Calculated properties

Formula	Case	Functional	Remark	Height of Cl above the clean surface's top atoms [Å]	Distance from Cl to the nearest Co [Å]	Distance from Cl to the nearest Si [Å]	Bader charge of Cl [e]
subsurface interstitial Cl under the Co/Si-terminated CoSi2(110) surface	1.2 Cl atoms/nm², most stable site 2.15 to 4.3 Å deep	rev-vdW-DF2	metastable, as a structure with a displaced host atom lies over 1 eV lower	-2.07	2.08	2.15	-0.87